DFT results

## Ag$_{3}$PtCu$_{2}$Al$_{10}$ in Amm2
TM results
remark: doubtful: it includes the strain energy of another functional's geometry
enthalpy of formation: -0.1 eV atom⁻¹

## MoPd$_{2}$ in Immm
GGA-PBEsol results
enthalpy of formation: -0.1 eV atom⁻¹

## ScAuSn in P-62m
DFT-LDA results
remark: doubtful: it includes the strain energy of another functional's geometry
enthalpy of formation: -0.7 eV atom⁻¹

## Ti$_{2}$Co$_{3}$Al in P4/mmm
r²SCAN results
enthalpy of formation: -0.5 eV atom⁻¹

## RbMgAs in P4/nmm
PBEsol+D3(BJ) results
enthalpy of formation: -0.8 eV atom⁻¹

## In2ZrBr2I4 in C2/m
GGA-PBEsol results
enthalpy of formation: -1.0 eV atom⁻¹

## ordered NbHfS$_{3.5}$Te$_{0.5}$ in Pm
HSE06+D3(BJ) results
enthalpy of formation: -1.3 eV atom⁻¹

## LaSc$_{4}$Ga$_{5}$ in P4/mmm
HSE results
remark: doubtful: it includes the strain energy of another functional's geometry
enthalpy of formation: -0.6 eV atom⁻¹

## GeSb$_{2}$Te$_{4}$ (GST-124) in I$\bar{4}$m2
HSE results
remark: doubtful: it includes the strain energy of another functional's geometry
enthalpy of formation: 0.0 eV atom⁻¹
experimental value: GeSb2Te4 (layered tetradymite-like, R-3m): formation enthalpy -79.14 kJ/mol (298 K, silver-saturated, extrapolated from 455-505 K, EMF of galvanic cells)

## PbSrPBr in R3m
r²SCAN results
enthalpy of formation: -1.3 eV atom⁻¹

## ordered Ba$_{1.5}$Ca$_{0.5}$HfS$_{4}$ in P$\bar{3}$m1
SevenNet-l3i5 (machine-learned potential) results
enthalpy of formation: -1.8 eV atom⁻¹

## Hf$_{2}$FeN in P6$_{3}$/mmc
r²SCAN results
enthalpy of formation: -0.8 eV atom⁻¹